r2SCAN predicts that PrAgSe2 (P2_1/c) (remark: 4f moments left out) has a net magnetic moment μ of 0.00 Bohr magnetons per atom. r2SCAN+rVV10 gives Na2LiSn3N3 (P31m) a net magnetic moment μ of 0.00 Bohr magnetons per atom. r2SCAN predicts that Ba3NiZn2 (Cmcm) has a net magnetic moment μ of 0.00 Bohr magnetons per atom. r2SCAN gives Be3WN4 (P-3m1) a net magnetic moment μ of 0.00 Bohr magnetons per atom. r2SCAN+rVV10 gives Li3AlVS4 (P2_1/m) a net magnetic moment μ of 0.00 Bohr magnetons per atom. r2SCAN+rVV10 predicts that PbS3 (P2_1/m) has a net magnetic moment μ of 0.00 Bohr magnetons per atom. r2SCAN+rVV10 gives defect chalcopyrite CdAl2Te4 (I-4) a net magnetic moment μ of 0.00 Bohr magnetons per atom. r2SCAN predicts that MgAg3 (I4/mmm) has a net magnetic moment μ of 0.00 Bohr magnetons per atom. r2SCAN gives Y3NbO7 (P1) a net magnetic moment μ of 0.00 Bohr magnetons per atom. r2SCAN predicts that Tm11Sb2Te20 (P2/m) (remark: 4f moments left out) has a net magnetic moment μ of 0.00 Bohr magnetons per atom. r2SCAN predicts that Rb3Mg4Au3Sb2O12 (C2/m) has a net magnetic moment μ of 0.00 Bohr magnetons per atom. r2SCAN predicts that Ti5Ta2Re3Ni2Cu6 (P4/mmm) (remark: the magnetic order is undecided) has a net magnetic moment μ of 0.03 Bohr magnetons per atom.